First-principles data

Q: What does hybrid DFT (HSE06) give for H_i near the SiO2/Si(001) interface in model 2 (7.0 Å on the Si side of interface 2, coordinated by 2 Si at charge +1 and by 1 Si at charge -1) (remark: one site in one model)?
A: The spin-only total magnetic moment of the supercell, charge state 0 is 1 μB, the H–Si bond length, the shortest bond of the H atom, in charge state 0 is 1.616 Å, the IAO charge of the H atom, charge state 0 is -0.10 e and the max. Hirshfeld spin per atom (Si, q = 0) is 0.23 μB.

Q: What does LAK on r2SCAN geometries give for an O atom (bonded to 2 In and 2 Zn; 2.73 Å from the defect) at an O vacancy with one H 3.7 Å away (charge -1; as H on metal; the missing O was bonded to 2 In and 2 Zn; the metals nearest to the vacant site are Zn at 1.8 Å, In at 2.0 Å, Zn at 2.3 Å, In at 2.7 Å and In at 3.4 Å) in In-Ga-Zn oxide (amorphous, 5:1:6 metal atomic ratio) (remark: such values missed their lab check; a learned potential made the glass; it may ionize in a larger cell; metals trap two of the electrons, and in HSE06 such forms are almost never as stable as charge +1)?
A: The ¹⁷O quadrupolar coupling constant C_Q is -1.71 MHz.